Simulation summary

At the GGA-PBEsol level, PbZn₃SSe₃ (Cm) shows a bulk modulus B_0 of 42 GPa.
At the MACE-MPA-0 (machine-learned potential) level, Pd₂AuSbSn (P3m1) shows a bulk modulus B_0 of 97 GPa.